DFT results

Within DD-PBE0 on HSE06 geometries, a Tc_Al center in wurtzite aluminum nitride (charge -1, spin 5/2, about C3v symmetry, nucleus: Al with 4 N at 1.85 to 1.90 Å, 3.07 Å from the atom with the most spin, mean of 3 alike) is found to have a quadrupole coupling eQVzz/h of ²⁷Al of -3.85 MHz and a net spin on the atom (in its Voronoi cell) of 0.022 electrons.
Within PBEsol on HSE06 geometries, interstitial Ir in α-Al2O3 (space group R-3c) (charge 0, spin 1/2, about C1 symmetry, nucleus: Al with 6 O at 1.85 to 1.97 Å, 4.11 Å from the atom with the most spin) (remark: this charge is never the stable one) is found to have a quadrupole coupling eQVzz/h of ²⁷Al of 1.80 MHz and a net spin on the atom (in its Voronoi cell) of 0.007 electrons.